Simulation summary

mercurous molybdate (space group P2₁/c) by r2SCAN with independent particles and HSE06's gap, at 589 nm => birefringence at 589 nm, if that lies below the direct gap 0.274, refractive index at 589 nm, if that lies below the direct gap 2.22